{"formula": "ordered MgS0.5Te0.5(11-20)", "sg": "R3m, rhombohedral", "case": "8.5 Å thick film", "xc": "PBEsol+SOC", "remark": "doubtful: it includes the strain energy of another functional's geometry", "E_surf [J m-2]": 0.36}
{"formula": "RuMg2H4", "sg": "Cmcm, orthorhombic", "case": "Mn_Ru defect, 1 of 8 replaced", "xc": "DFT-r2SCAN", "lattice parameter along the a axis [angstrom]": 6.974, "b-axis length [angstrom]": 8.325, "lattice parameter c [angstrom]": 4.776, "average of the 4 shortest interatomic distances from the doping site [angstrom]": 1.622, "change in cell volume per atom [%]": -0.694}
{"formula": "Al2GaP3", "sg": "Pm, monoclinic", "case": "Se_P defect (site 4 of 6), 1 of 12 replaced", "xc": "DFT-r2SCAN", "calculated largest spacing between adjacent energy levels near the Fermi level [eV]": 1.691, "calculated gap between the highest occupied and lowest unoccupied levels [eV]": 0.000}
{"formula": "NiRe2O8", "sg": "P-3m1", "xc": "DFT-HSE06", "calculated largest spacing between adjacent energy levels near the Fermi level [eV]": 4.931, "calculated gap between the highest occupied and lowest unoccupied levels [eV]": 4.931, "max. atomic spin moment ms [μ_B]": 1.764}
{"formula": "SC16 GaAs", "sg": "Pa-3, cubic", "case": "vanadium incorporated on the Ga sublattice, 1 of 16 replaced", "xc": "SevenNet-0 (machine-learned potential)", "energy of substitution [eV]": 0.86}
{"formula": "Ti2ZnN", "case": "(10-10) film, about 13 Å thick", "xc": "DFT-PBEsol", "work function [eV]": 3.95}
{"formula": "Sn4AuRb3(001)", "sg": "Pmmn, orthorhombic", "case": "13.1 Å thick film", "xc": "DFT-HSE06", "ionization potential (IP) [eV]": 3.11}
{"formula": "Al3Pt2Ru2Ti", "sg": "P4mm, tetragonal", "xc": "SOGGA", "density of states N(E) averaged over approximately EF ± 0.2 eV [states/eV per atom]": 0.324}
{"formula": "CdBr2", "case": "sheet", "xc": "DFT (LDA)", "calculated largest spacing between adjacent energy levels near the Fermi level [eV]": 3.097, "calculated gap between the highest occupied and lowest unoccupied levels [eV]": 3.097}
{"formula": "rock salt PbPo(110)", "case": "13.9 Å thick film", "xc": "TASK", "ionization potential (IP) [eV]": 4.64}
{"formula": "Nb5Se4", "sg": "I4/m", "case": "(110) surface, 7.0 Å film", "xc": "DFT-HSE06", "work function [eV]": 3.59}
{"formula": "Ni2B", "sg": "I4/mcm, tetragonal", "case": "Te_B defect, 1 of 8 replaced", "xc": "DFT-r2SCAN", "lattice parameter along the a axis [angstrom]": 5.101, "lattice parameter c [angstrom]": 4.358, "average of the 10 shortest interatomic distances from the doping site [angstrom]": 2.430, "change in cell volume per atom [%]": 10.74}